Calculated properties

| Compound | Symmetry | System | Method | Remark | Result |
|---|---|---|---|---|---|
| YCo3NiSn6 | Cm | - | MACE-MPA-0 (machine-learned potential) | - | E_f -0.26 eV atom⁻¹ |
| cerium cobalt silicide CeCoSi₂ | Cmcm | Al replacing Si (3-fold site), on 1 of 16 sublattice sites | r2SCAN | - | a 4.057 Å; b lattice parameter 16.42 Å; c 4.023 Å; mean distance between the dopant and its 3 nearest neighbours 2.428 Å; change in average atomic volume 0.884 % |
| Ti-Pd compound TiPd₇ | I4/mmm | - | PBEsol | - | single-crystal elastic constant C33 267.6 GPa; single-crystal elastic constant C44 105.9 GPa; Hill-averaged Poisson ratio 0.337; isotropic aggregate VP 5.170 km s⁻¹; transverse wave speed cT in a polycrystalline solid 2.567 km s⁻¹; Debye temperature from elastic wave velocities 351.6 K |
| KRhO2 | R-3m | N substituting for O, 7.14% N | HSE06 | - | theoretical largest spacing between adjacent energy levels near the Fermi level 1.852 eV; theoretical energy gap between occupied and unoccupied states 1.852 eV; total magnetic moment per cell 1 μB; largest local spin magnetic moment μ_spin 0.380 μB |
| Ir-Ni compound Ir₄Ni | R3̄m | - | MS-B86bl | - | electronic density of states near the Fermi level (within about 0.4 eV) 1.068 states/eV per atom |
| D03 Fe₃Ge | - | In replacing Fe (next to 4 Fe and 4 Ge), dopant: In, 16.7% | r2SCAN | - | electronic density of states near the Fermi level (within about 0.4 eV) 0.563 states/eV per atom; spin polarization ratio near the Fermi energy -48.30 %; total magnetic moment per cell 12.38 μB; largest local spin magnetic moment μ_spin 2.672 μB |
| PbSi₂Ge₂O₉ | Ama2 | - | r2SCAN | - | density ρ 5.092 g/cm3; mean NN distance 1.754 Å; a 9.672 Å; b lattice parameter 6.413 Å; c 11.62 Å; average bond length from Si to its 4 closest atoms 1.698 Å |
| strontium gold antimonide Sr₂AuSb | Fm3̄m | neutral vacancy on the Au sublattice, 32 atoms per supercell | HSE12s | - | largest local spin magnetic moment μ_spin 0.031 μB |
| hafnium rhenium oxide Hf₉Re₄O₃ | P6₃/mmc | - | r2SCAN | - | a 8.406 Å; c 8.485 Å |
| niobium gold carbide Nb₂AuC | R3m | (112̄0) surface plane, thickness t = 4.7 Å | PBEsol | - | electronic density of states near the Fermi level (within about 0.2 eV) 0.732 states/eV per atom |
| Mg-Au-Cu-Al compound MgAu₄CuAl₂ | R3̄m | - | r2SCAN+D3(BJ)-ATM | - | electronic density of states near the Fermi level (within about 0.2 eV) 0.251 states/eV per atom |
| Ruddlesden-Popper Mn₂Sr₃O₇ | - | neutral vacancy on the Sr sublattice (12-fold site), 48 atoms per supercell, pure elements as reference | PBEsol | not the ground state | defect formation enthalpy ΔHf 8.33 eV |
| Ga₃AgPt₂Pd₂La₂ | I2₁2₁2₁ | - | mBEEF | - | electronic density of states near the Fermi level (within about 0.4 eV) 0.542 states/eV per atom |
| Sc-Zr-Zn compound ScZr₂Zn₆ | - | (10-10) film, approximately 13 Å in thickness, {11-20}-oriented in the parent hexagonal frame, lithium in place of the outermost zinc | BEEF-vdW | - | electronic density of states near the Fermi level (within about 0.2 eV) 1.060 states/eV per atom |
| La-Pd-Cu-Al compound La₂Pd₃CuAl₄ | P4̄m2 | Ni replacing Pd (4-fold site), on 1 of 12 sublattice sites | PET-OMat-S (machine-learned potential) | - | energy of substitution 0.81 eV |
| manganese boride MnB₃ | C2/m | - | PBEsol | - | electronic density of states near the Fermi level (within about 0.4 eV) 0.350 states/eV per atom; spin polarization ratio near the Fermi energy -2.37 %; Hill-averaged shear modulus GH 165.4 GPa; E_Hill 414.1 GPa; largest local spin magnetic moment μ_spin 0.843 μB; Hill-averaged Poisson ratio 0.252 |
| Ca-Mg-Au compound CaMgAu₂ | R3̄m | - | r2SCAN | - | E_f -0.70 eV atom⁻¹ |
| nickel tantalum oxide NiTaO₄ | I4₁md | (110) surface plane, thickness t = 11.6 Å | LDA+U | doubtful: it includes the strain energy of another functional's geometry | surface energy γ 1.22 J/m2 |
| titanium carbide Ti₂C | Pnma | (100) surface plane, thickness t = 19.8 Å | LDA | - | vacuum work function 2.70 eV |
| beryllium cadmium mercury sulfide BeCd₃HgS₅ | P1 | - | SevenNet-0 (machine-learned potential) | - | transverse wave speed cT in a polycrystalline solid 1.946 km s⁻¹; Debye temperature from elastic wave velocities 227.6 K |
| strontium magnesium copper arsenide Sr₂MgCu₃As₄ | C222 | Mn replacing Cu (5-fold site), on 1 of 9 sublattice sites | r2SCAN | doubtful | energy of substitution -0.08 eV |
| chromium phosphide CrP | P6̄m2 | S replacing P, dopant: S, 12.5% | v2-sregTM | - | electronic density of states near the Fermi level (within about 0.4 eV) 0.562 states/eV per atom |
| lithium barium aluminum fluoride LiBaAlF₆ | P312 | (112̄0) surface plane, thickness t = 7.7 Å | HSE06 | - | electron affinity (EA) 1.34 eV |
| Cs2CuAuI6 | I4/mmm | (100) surface, 12.1 Å film | HSE06 | - | mean NN distance 2.875 Å; vertical distance between the film's topmost and bottommost nuclei 12.11 Å; minimum nearest-neighbour distance 2.438 Å |